Calculated properties

1. AlN, iron atom occupying an aluminum lattice site (Fe_{Al}), charge -1, spin 2, about Cs symmetry, nucleus: N with 3 Al at 1.84 Å and 1 Fe at 2.08 Å, 2.08 Å from the atom with the most spin: PBEsol on HSE06 geometries (remark: not a gapped ground state in this method) ¹⁴N isotropic hyperfine coupling constant 2.44 MHz, axial part b of the ¹⁴N hyperfine interaction (A∥ = a_iso + 2b) 0.62 MHz, ¹⁴N quadrupole coupling constant e²qQ/h -0.33 MHz, Voronoi atomic spin population ρ 0.090 electrons
2. GaN, silver atom occupying a gallium lattice site (Ag_{Ga}), charge -1, spin 1/2, about C3v symmetry, nucleus: N with 3 Ga at 1.92 to 1.93 Å and 1 Ag at 2.14 Å, with the most spin: DFT-HSE06 ¹⁴N isotropic hyperfine coupling constant 32.0 MHz, axial part b of the ¹⁴N hyperfine interaction (A∥ = a_iso + 2b) 20.1 MHz, ¹⁴N quadrupole coupling constant e²qQ/h 2.22 MHz, EFG asymmetry parameter η 0.00, Voronoi atomic spin population ρ 0.403 electrons, s-projected spin magnetization within the atom's PAW sphere 0.016 electrons